Simulation summary

When Si3Ge (P-4m2) at a substitutional Pb doping level of 1.5×10²¹/cm³ (12.5% of Ge positions) (non-SOC calculation, ordered alloy host at its undoped r2SCAN lattice constants, periodic neutral impurity array) is calculated with r²SCAN (remark: not checked against measurements), the conduction band velocity renormalization v/v_undoped at the nominal Fermi level for one electron per dopant (corrected for Brillouin-zone folding) is 1.02, the conduction-band spectral weight after unfolding, at the energy one electron per impurity atom would reach is 97 %, the Pb character of the conduction band at the Fermi level corresponding to one electron per dopant is 5.5 % and the percentage contribution of the replaced atom to the undoped conduction band, at the level it would fill to if each dopant gave one electron is 4.4 %. When cubic SrTiO3 (Pm-3m) with Zr/(Zr+Ti) = 12.5% (2.1×10²¹ cm⁻³) (neutral dopants in a periodic supercell, undoped r2SCAN lattice parameters, without SOC) is calculated with r²SCAN (remark: not checked against measurements; forms that distort the whole host were lower), the conduction band velocity renormalization v/v_undoped at the nominal Fermi level for one electron per dopant (corrected for Brillouin-zone folding) is 1.02, the conduction-band spectral weight after unfolding, at the energy one electron per impurity atom would reach is 93 %, the Zr character of the conduction band at the Fermi level corresponding to one electron per dopant is 4.5 % and the percentage contribution of the replaced atom to the undoped conduction band, at the level it would fill to if each dopant gave one electron is 12 %. We ran TASK on r2SCAN geometries on Si3Ge (P-4m2) with Te on 3.12% of the Ge sites (3.8×10²⁰ cm⁻³) (ordered alloy, periodic array of neutral dopants, at the undoped r2SCAN lattice, no spin-orbit coupling) (remark: not checked against measurements; the mass is rough, as the band is strongly mixed) and found that its Fermi-surface band velocity as a fraction of the undoped band's, corrected for folding by the dopant superlattice is 0.97. When GaAlAs2 (P-4m2) with Se on 3.12% of the As sites (6.8×10²⁰ cm⁻³) (ordered alloy, periodic array of neutral dopants, at the undoped r2SCAN lattice, no spin-orbit coupling) is calculated with r²SCAN (remark: not checked against measurements), the Fermi-surface band velocity as a fraction of the undoped band's, corrected for folding by the dopant superlattice is 1.01, the spectral weight of the unfolded band at the Fermi surface is 95 %, the projection of the band onto Se atoms at the Fermi surface is 2.7 % and the site-projected band weight at the Fermi surface (replaced atom, before doping) is 1.1 %. When InGaZnO4 (R3m) with Zr on 4% of the In sites (4.9×10²⁰ cm⁻³) (crystal with Ga and Zn in separate layers, periodic array of neutral dopants, at the undoped r2SCAN lattice, no spin-orbit coupling) is calculated with TASK on r2SCAN geometries (remark: not checked against measurements), the Fermi-surface band velocity as a fraction of the undoped band's, corrected for folding by the dopant superlattice is 1, the spectral weight of the unfolded band at the Fermi surface is 99 %, the projection of the band onto Zr atoms at the Fermi surface is 0.2 % and the site-projected band weight at the Fermi surface (replaced atom, before doping) is 1.1 %. We ran r²SCAN on InAlP2 (P-4m2) at a substitutional Cd doping level of 1.4×10²¹/cm³ (12.5% of In positions) (non-SOC calculation, ordered alloy host at its undoped r2SCAN lattice constants, periodic neutral impurity array) (remark: not checked against measurements) and found that its Fermi-surface band velocity as a fraction of the undoped band's, corrected for folding by the dopant superlattice is 0.94, its spectral weight of the unfolded band at the Fermi surface is 76 %, its projection of the band onto Cd atoms at the Fermi surface is 7.2 % and its site-projected band weight at the Fermi surface (replaced atom, before doping) is 2.2 %. We ran HSE06 on r2SCAN+rVV10 geometries on 2H-stacked MoTe2 (P63/mmc) in which selenium substitutes for 2.08% of the tellurium atoms (impurity density 5.4×10²⁰ cm⁻³) (neutral dopants periodically arranged in the layered bulk, cell fixed to the undoped r2SCAN+rVV10 one, spin-orbit interaction omitted) (remark: not checked against measurements) and found that its conduction band velocity renormalization v/v_undoped at the nominal Fermi level for one electron per dopant (corrected for Brillouin-zone folding) is 0.99, its conduction-band spectral weight after unfolding, at the energy one electron per impurity atom would reach is 97 %, its Se character of the conduction band at the Fermi level corresponding to one electron per dopant is 0.4 % and its percentage contribution of the replaced atom to the undoped conduction band, at the level it would fill to if each dopant gave one electron is 0.5 %. When Zn2SnO4 (P4122) with Ta on 25% of the Sn sites (3.1×10²¹ cm⁻³) (periodic array of neutral dopants, at the undoped r2SCAN lattice, no spin-orbit coupling) is calculated with LAK on r2SCAN geometries (remark: not checked against measurements; the mass is rough, as the band is strongly mixed), the Fermi-surface band velocity as a fraction of the undoped band's, corrected for folding by the dopant superlattice is 0.77. When Mo-doped MgZnO2 (Pmc2₁) with 3.12% of the Zn sites replaced by Mo (6.6×10²⁰ cm⁻³) (ordered alloy, periodic array of neutral dopants, at the undoped r2SCAN lattice, site symmetry 1, no spin-orbit coupling) is calculated with r²SCAN (remark: not checked against measurements; another form is close in energy, and other methods may prefer it), the Fermi-surface band velocity as a fraction of the undoped band's, corrected for folding by the dopant superlattice is 0.94, the spectral weight of the unfolded band at the Fermi surface is 93 %, the projection of the band onto Mo atoms at the Fermi surface is 4.7 % and the site-projected band weight at the Fermi surface (replaced atom, before doping) is 1.0 %. We ran HSE06 on r2SCAN geometries on the P63mc phase of ZnO incorporating 2.6×10²¹ Mo atoms per cm³ in place of 6.25% of its Zn atoms (periodic array of neutral dopants, undoped r2SCAN lattice, site symmetry m, no SOC) (remark: not checked against measurements; another form is close in energy, and other methods may prefer it) and found that its Fermi-surface band velocity as a fraction of the undoped band's, corrected for folding by the dopant superlattice is 0.92, its spectral weight of the unfolded band at the Fermi surface is 84 %, its projection of the band onto Mo atoms at the Fermi surface is 11 % and its site-projected band weight at the Fermi surface (replaced atom, before doping) is 2.7 %. We ran r²SCAN on cubic BN (F-43m) with Be on 3.12% of the B sites (2.7×10²¹ cm⁻³) (periodic array of neutral dopants, at the undoped r2SCAN lattice, no spin-orbit coupling) (remark: not checked against measurements) and found that its Fermi-surface band velocity as a fraction of the undoped band's, corrected for folding by the dopant superlattice is 0.95, its spectral weight of the unfolded band at the Fermi surface is 89 %, its projection of the band onto Be atoms at the Fermi surface is 2.7 % and its site-projected band weight at the Fermi surface (replaced atom, before doping) is 0.5 %. We ran LAK on r2SCAN geometries on BP (F-43m) with Sn on 6.25% of the B sites (2.7×10²¹ cm⁻³) (periodic array of neutral dopants, at the undoped r2SCAN lattice, no spin-orbit coupling) (remark: not checked against measurements) and found that its Fermi-surface band velocity as a fraction of the undoped band's, corrected for folding by the dopant superlattice is 1, its spectral weight of the unfolded band at the Fermi surface is 82 %, its projection of the band onto Sn atoms at the Fermi surface is 9.5 % and its site-projected band weight at the Fermi surface (replaced atom, before doping) is 2.3 %. When InSb:Si (F-43m, N_Si = 9.0×10²⁰ cm⁻³, 6.25% of In sites) (ordered neutral dopants, r2SCAN+rVV10 lattice parameters of the pristine host, spin-orbit coupling neglected) is calculated with HSE06 on r2SCAN geometries (remark: not checked against measurements), the Fermi-surface band velocity as a fraction of the undoped band's, corrected for folding by the dopant superlattice is 0.99, the spectral weight of the unfolded band at the Fermi surface is 74 %, the projection of the band onto Si atoms at the Fermi surface is 8.0 % and the site-projected band weight at the Fermi surface (replaced atom, before doping) is 3.2 %. When anatase TiO2 (I41/amd) with Sn/(Sn+Ti) = 6.25% (1.8×10²¹ cm⁻³) (neutral dopants in a periodic supercell, undoped r2SCAN lattice parameters, without SOC) is calculated with r²SCAN (remark: not checked against measurements), the conduction band velocity renormalization v/v_undoped at the nominal Fermi level for one electron per dopant (corrected for Brillouin-zone folding) is 1.02, the conduction-band spectral weight after unfolding, at the energy one electron per impurity atom would reach is 86 %, the Sn character of the conduction band at the Fermi level corresponding to one electron per dopant is 0.0 % and the percentage contribution of the replaced atom to the undoped conduction band, at the level it would fill to if each dopant gave one electron is 6.0 %. We ran TASK on r2SCAN geometries on GaP (F-43m) with Ge on 6.25% of the P sites (1.5×10²¹ cm⁻³) (periodic array of neutral dopants, at the undoped r2SCAN lattice, no spin-orbit coupling) (remark: not checked against measurements; the mass is rough, as the band is strongly mixed) and found that its Fermi-surface band velocity as a fraction of the undoped band's, corrected for folding by the dopant superlattice is 1.02. When BP:C (F-43m, N_C = 6.7×10²⁰ cm⁻³, 1.56% of P sites) (neutral dopants in a periodic supercell, undoped r2SCAN lattice parameters, without SOC) is calculated with HSE06 on r2SCAN geometries (remark: not checked against measurements), the Fermi-surface band velocity as a fraction of the undoped band's, corrected for folding by the dopant superlattice is 1, the spectral weight of the unfolded band at the Fermi surface is 98 %, the projection of the band onto C atoms at the Fermi surface is 1.5 % and the site-projected band weight at the Fermi surface (replaced atom, before doping) is 0.9 %. We ran TASK on r2SCAN geometries on InP:Sb (F-43m, N_Sb = 6.1×10²⁰ cm⁻³, 3.12% of P sites) (ordered neutral dopants, r2SCAN+rVV10 lattice parameters of the pristine host, spin-orbit coupling neglected) (remark: not checked against measurements) and found that its conduction band velocity renormalization v/v_undoped at the nominal Fermi level for one electron per dopant (corrected for Brillouin-zone folding) is 1, its conduction-band spectral weight after unfolding, at the energy one electron per impurity atom would reach is 97 %, its Sb character of the conduction band at the Fermi level corresponding to one electron per dopant is 1.0 % and its percentage contribution of the replaced atom to the undoped conduction band, at the level it would fill to if each dopant gave one electron is 1.4 %. We ran LAK on r2SCAN geometries on InGaZnO4 (R3m) with Mn on 11.1% of the Zn sites (1.4×10²¹ cm⁻³) (crystal with Ga and Zn in separate layers, periodic array of neutral dopants, at the undoped r2SCAN lattice, no spin-orbit coupling) (remark: not checked against measurements) and found that its conduction band velocity renormalization v/v_undoped at the nominal Fermi level for one electron per dopant (corrected for Brillouin-zone folding) is 0.99, its conduction-band spectral weight after unfolding, at the energy one electron per impurity atom would reach is 99 %, its Mn character of the conduction band at the Fermi level corresponding to one electron per dopant is 0.8 % and its percentage contribution of the replaced atom to the undoped conduction band, at the level it would fill to if each dopant gave one electron is 0.9 %. We ran r²SCAN on F-43m GaSb with [C_Sb] = 1.1×10²¹ cm⁻³ (6.25% of Sb sites) (ordered neutral dopants, r2SCAN+rVV10 lattice parameters of the pristine host, spin-orbit coupling neglected) (remark: not checked against measurements) and found that its Fermi-surface band velocity as a fraction of the undoped band's, corrected for folding by the dopant superlattice is 0.94, its spectral weight of the unfolded band at the Fermi surface is 85 %, its projection of the band onto C atoms at the Fermi surface is 1.2 % and its site-projected band weight at the Fermi surface (replaced atom, before doping) is 4.7 %. We ran LAK on r2SCAN geometries on InSb:C (F-43m, N_C = 2.3×10²⁰ cm⁻³, 1.56% of Sb sites) (ordered neutral dopants, r2SCAN+rVV10 lattice parameters of the pristine host, spin-orbit coupling neglected) (remark: not checked against measurements) and found that its Fermi-surface band velocity as a fraction of the undoped band's, corrected for folding by the dopant superlattice is 0.98, its spectral weight of the unfolded band at the Fermi surface is 97 %, its projection of the band onto C atoms at the Fermi surface is 0.5 % and its site-projected band weight at the Fermi surface (replaced atom, before doping) is 1.2 %. We ran r²SCAN on cubic BN (F-43m) with Si/(Si+N) = 3.12% (2.7×10²¹ cm⁻³) (neutral dopant in a 3m configuration, repeated periodically, cell clamped at the dopant-free r2SCAN lattice, SO coupling ignored) (remark: not checked against measurements; another form is close in energy, and other methods may prefer it) and found that its relative valence-band velocity after folding correction, at a hole filling of one per dopant is 0.81, its percentage of spectral weight left in the unfolded valence band at the level reached if each dopant contributed one hole is 66 %, its Si-projected weight of the valence band at the energy reached by one hole per dopant is 1.4 % and its undoped-host share of the valence band on the replaced atom at the Fermi level for one hole per dopant is 2.6 %. When 2H-stacked MoS2 (P63/mmc) in which nitrogen substitutes for 2.08% of the sulfur atoms (impurity density 7.7×10²⁰ cm⁻³) (neutral dopants periodically arranged in the layered bulk, cell fixed to the undoped r2SCAN+rVV10 one, spin-orbit interaction omitted) is calculated with LAK on r2SCAN+rVV10 geometries (remark: not checked against measurements; the mass is rough, as the band is strongly mixed), the Fermi-surface band velocity as a fraction of the undoped band's, corrected for folding by the dopant superlattice is 0.87. We ran HSE06 on r2SCAN geometries on SiGe (F-43m) with Se on 1.56% of the Si sites (3.7×10²⁰ cm⁻³) (ordered alloy, periodic array of neutral dopants, at the undoped r2SCAN lattice, site symmetry -43m, no spin-orbit coupling) (remark: not checked against measurements; its carriers are neither clearly free nor bound) and found that its conduction band velocity renormalization v/v_undoped at the nominal Fermi level for one electron per dopant (corrected for Brillouin-zone folding) is 0.98, its conduction-band spectral weight after unfolding, at the energy one electron per impurity atom would reach is 83 %, its Se character of the conduction band at the Fermi level corresponding to one electron per dopant is 2.3 % and its percentage contribution of the replaced atom to the undoped conduction band, at the level it would fill to if each dopant gave one electron is 0.7 %. When AlP:C (F-43m, N_C = 7.6×10²⁰ cm⁻³, 3.12% of Al sites) (neutral dopants in a periodic supercell, undoped r2SCAN lattice parameters, without SOC) is calculated with LAK on r2SCAN geometries (remark: not checked against measurements), the conduction band velocity renormalization v/v_undoped at the nominal Fermi level for one electron per dopant (corrected for Brillouin-zone folding) is 0.79, the conduction-band spectral weight after unfolding, at the energy one electron per impurity atom would reach is 61 %, the C character of the conduction band at the Fermi level corresponding to one electron per dopant is 9.9 % and the percentage contribution of the replaced atom to the undoped conduction band, at the level it would fill to if each dopant gave one electron is 1.7 %.